First-principles data

* HfZrO4 (I41md): DFT-PBEsol energy difference ΔE with respect to the P-4m2 ordered configuration -0.522 meV/atom